Calculated properties

Li2SnS2Se (No. 36)
functional: TM
harmonic average of the effective mass of holes over crystal directions: 0.709 m_e

KN3 (R-3m)
functional: DFT (PBEsol)
harmonic average of the effective mass of holes over crystal directions: 2.167 m_e
isotropic shear modulus μ (Hill approximation): 4.28 GPa
isotropic Young's modulus in the Voigt–Reuss–Hill (VRH) scheme: 11.94 GPa
elastic stiffness coefficient c11: 22.55 GPa
elastic stiffness coefficient c12: 10.99 GPa

K2Al2As2O (No. 2)
functional: hybrid DFT (HSE06)
remark: doubtful
harmonic average of the effective mass of holes over crystal directions: 0.442 m_e

WMo2S3Te3 (Cm)
functional: r2SCAN+rVV10
harmonic average of the effective mass of holes over crystal directions: 0.932 m_e

Fr3YLu2S6 (No. 12)
functional: DFT (PBEsol)
harmonic average of the effective mass of holes over crystal directions: 0.552 m_e
isotropic shear modulus μ (Hill approximation): 28.77 GPa
isotropic Young's modulus in the Voigt–Reuss–Hill (VRH) scheme: 71.63 GPa
largest normal-mode wavenumber at the simulation cell's Brillouin-zone center: 273.8 cm^-1
formation energy referenced to the R-3m phases of FrLuS2 and FrYS2: 0.707 meV per atom
Poisson's ratio (Voigt–Reuss–Hill average): 0.245

SnZnSSe (No. 156)
functional: rVV10
harmonic average of the effective mass of holes over crystal directions: 0.373 m_e
isotropic shear modulus μ (Hill approximation): 14.07 GPa
isotropic Young's modulus in the Voigt–Reuss–Hill (VRH) scheme: 36.27 GPa
elastic stiffness coefficient c11: 78.65 GPa
elastic stiffness coefficient c12: 28.07 GPa

CuCd2GaSe4 (No. 31)
functional: DFT (r2SCAN)
harmonic average of the effective mass of holes over crystal directions: 0.290 m_e

TlAsTe2 (No. 160)
functional: r2SCAN+rVV10
harmonic average of the effective mass of holes over crystal directions: 0.364 m_e

Sc2AlN3 (No. 11)
functional: DFT (r2SCAN)
harmonic average of the effective mass of holes over crystal directions: 0.438 m_e

ThPbBr6 (P-31c)
functional: MS1
harmonic average of the effective mass of holes over crystal directions: 0.673 m_e

Pd2SnPbF12 (No. 166)
functional: HLE17
harmonic average of the effective mass of holes over crystal directions: 4.029 m_e

Nb2Co2GaSb (No. 122)
functional: DFT (r2SCAN)
harmonic average of the effective mass of holes over crystal directions: 0.570 m_e

Ba2H2Br3Cl (No. 6)
functional: DFT (PBEsol)
harmonic average of the effective mass of holes over crystal directions: 1.024 m_e
isotropic shear modulus μ (Hill approximation): 10.44 GPa
isotropic Young's modulus in the Voigt–Reuss–Hill (VRH) scheme: 28.01 GPa
largest normal-mode wavenumber at the simulation cell's Brillouin-zone center: 4113 cm^-1
formation energy referenced to the P2/m phases of BaHBr2 and BaHCl2: 6.960 meV per atom
Poisson's ratio (Voigt–Reuss–Hill average): 0.341

Cd5HgTe6 (No. 5)
functional: DFT (r2SCAN)
harmonic average of the effective mass of holes over crystal directions: 0.170 m_e

KAs2 (No. 12)
functional: TM
harmonic average of the effective mass of holes over crystal directions: 0.528 m_e

RbLiZnS2 (I-4m2)
functional: DFT (r2SCAN)
remark: doubtful
harmonic average of the effective mass of holes over crystal directions: 0.868 m_e

Cd4TeS2Se (No. 8)
functional: DFT (r2SCAN)
harmonic average of the effective mass of holes over crystal directions: 0.322 m_e
formation energy referenced to the Cm phases of Cd4S3Se and Cd4Te3Se: 21.82 meV per atom

SnSi3O8 (No. 143)
functional: DFT (PBEsol)
remark: doubtful
harmonic average of the effective mass of holes over crystal directions: 2.348 m_e

BiRhBr6 (No. 5), two-dimensional crystal, thickness of 3 layers
functional: r2SCAN+D3(BJ)
harmonic average of the effective mass of holes over crystal directions: 2.339 m_e

Mg2Cd3Se2Te3 (No. 119)
functional: optPBE-vdW
harmonic average of the effective mass of holes over crystal directions: 0.304 m_e

Ca2Al3GaB4O14 (No. 146)
functional: BEEF-vdW
remark: doubtful
harmonic average of the effective mass of holes over crystal directions: 5.854 m_e

Li2MgTiO4 (No. 119)
functional: hybrid DFT (HSE06)
remark: doubtful
harmonic average of the effective mass of holes over crystal directions: 1.433 m_e

Y2STeSe (Cm)
functional: rev-vdW-DF2
harmonic average of the effective mass of holes over crystal directions: 0.735 m_e
formation energy referenced to the R3m phases of Y2SSe2 and Y2STe2: 13.97 meV per atom

La2NiPtO6 (P21/c)
functional: DFT (r2SCAN)
harmonic average of the effective mass of holes over crystal directions: 2.467 m_e
largest atomic spin magnetic moment: 1.619 Bohr magnetons

CdSnGe2O6 (C2/c)
functional: DFT (LDA)
harmonic average of the effective mass of holes over crystal directions: 1.803 m_e

KTlCu2Cl4 (No. 23)
functional: DFT (PBEsol)
harmonic average of the effective mass of holes over crystal directions: 1.585 m_e
isotropic shear modulus μ (Hill approximation): 6.10 GPa
isotropic Young's modulus in the Voigt–Reuss–Hill (VRH) scheme: 16.14 GPa
Poisson's ratio (Voigt–Reuss–Hill average): 0.322
polycrystalline longitudinal sound velocity: 2.373 km s⁻¹

Rb2K2CdP2 (No. 166)
functional: r2SCAN+D3(BJ)
harmonic average of the effective mass of holes over crystal directions: 2.014 m_e

ScSi2TaO8 (No. 119)
functional: DFT (PBEsol)
harmonic average of the effective mass of holes over crystal directions: 2.487 m_e
isotropic shear modulus μ (Hill approximation): 111.0 GPa
isotropic Young's modulus in the Voigt–Reuss–Hill (VRH) scheme: 287.3 GPa
elastic stiffness coefficient c11: 423.6 GPa
elastic stiffness coefficient c12: 80.87 GPa
elastic stiffness coefficient c13: 153.5 GPa

Cu3AgAl4O8 (No. 166)
functional: DFT (r2SCAN)
harmonic average of the effective mass of holes over crystal directions: 1.065 m_e
formation energy referenced to the R-3m phases of CuAlO2 and AgAlO2: 12.88 meV per atom

CuGaSTe (No. 9)
functional: DFT (PBEsol)
harmonic average of the effective mass of holes over crystal directions: 0.215 m_e
isotropic shear modulus μ (Hill approximation): 30.74 GPa
isotropic Young's modulus in the Voigt–Reuss–Hill (VRH) scheme: 80.49 GPa
Poisson's ratio (Voigt–Reuss–Hill average): 0.309
polycrystalline longitudinal sound velocity: 4.522 km s⁻¹

K2SBrCl5 (No. 107)
functional: WC
harmonic average of the effective mass of holes over crystal directions: 1.678 m_e
formation energy referenced to the Fm-3m phases of K2SCl6 and K2SBr6: 3.557 meV per atom

Cu2ZnSiS3Se (No. 40)
functional: DFT (r2SCAN)
harmonic average of the effective mass of holes over crystal directions: 0.511 m_e